DFT results

r2SCAN run on ZrRhIn₂ [No. 63] finished: unscreened plasma energy of free electrons = 3.27 eV, least unscreened plasma energy over polarisations = 2.21 eV, lowest plasmon = 14.01 eV, plasmonic quality −ε1/ε2 at 633 nm = 0.05, sunlight absorbed by an opaque piece = 42 %, daylight through a 10 nm film = 20 %
r2SCAN+U run on Mn2CrO6 [P-31m] finished: absorption of a small sphere in water (400 to 700 nm) = 4.7 μm²/μm³, absorption of a small sphere in water (700 to 1350 nm) = 6.0 μm²/μm³